formula  theory  mh* (harmonic average over directions) [m0]
rhombohedral K2Sn2O3  DFT (PBE)  0.234